Formula & Symmetry & System & Method & Remark & Result \\
\hline
4H-SiC & - & Si interstitial, 4H polytype, charge +1, spin 1/2, about C1 symmetry, nucleus: Si with 4 C at 1.87 to 1.89 Å, 2.93 Å from the atom with the most spin & PBEsol on HSE06 geometries & this charge is never the stable one; probably depends on the cell's size; sensitive to the k-mesh & spin density integrated over the atom's Voronoi cell 0.026 electrons \\
monoclinic HfO₂ & P2₁/c & Zr-on-Hf substitution adjacent to a Zr-on-Hf substitution, charge -1, spin 1/2, about C1 symmetry, nucleus: Hf with 7 O at 2.05 to 2.25 Å, 5.76 Å from the atom with the most spin & HSE06 hybrid DFT & - & spin density integrated over the atom's Voronoi cell 0.007 electrons; d-projected spin magnetization within the atom's PAW sphere 0.006 electrons \\